DFT results

According to r²SCAN, MnNp2N3 (space group Immm) has a permittivity at 633 nm (ε1) of 5.1 and a permittivity at 633 nm (ε2) of 10.
According to r²SCAN, KCu3P3O8F6 (space group C2/c) has an energy of formation of -2.16 eV per atom.
At the r²SCAN+U+rVV10 level, RbSrCrCl6 (space group P-31c) shows a volume of 30.7 Å³ per atom.
At the r²SCAN+rVV10 level, ZnIn2TeSe3 (space group P1) shows a field gradient Vzz (Zn) of 0.58 ×10²¹ V/m², a field gradient's asymmetry (Zn) of 0.67, a quadrupole coupling size (Zn) of 1.72 MHz, a highest NQR line (Zn) of 0.480 MHz, a field gradient Vzz (Te) of -27.0 ×10²¹ V/m² and a field gradient's asymmetry (Te) of 0.40.